Simulation summary

According to PBEsol ΔSCF on r2SCAN+rVV10 geometries, a Cl atom (bonded to Mo, and to Zn of the surface; Cl-Mo 2.69 Å, Cl-surface Zn 2.34 Å) of intact adsorbed MoO2Cl2 on hydroxylated w-ZnO(0001) with a bridging OH coverage of 5.6 nm⁻² (θ = 0.92 nm⁻²) (remark: its lab check passed, but had no case like this; the slab has an unscreened polarization field; partly dissociated, with a bond stretched by over 18%; the slab's own field lowers the top's lines by roughly 0.2 eV against the substrate's; a bond of the surface opens) has a Cl 2p3/2 BE (vs. E_vac of the adsorbate-free surface, one-point calibration to experiment) of 201.96 eV.
According to HSE06 ΔSCF on r2SCAN+rVV10 geometries, a Cl atom (in Cl2P; bonded to P; one of 2 alike) of reacted PCl3 (split into Cl2P (on Si) and Cl (on Si)) on Si(100)-(2×1):H with H–Si–Si–H dimers (θ = 0.85 nm⁻²) (remark: its lab check passed, but had no case like this; other products may be lower) has a Cl 2p3/2 BE (vs. E_vac of the adsorbate-free surface, one-point calibration to experiment) of 204.14 eV.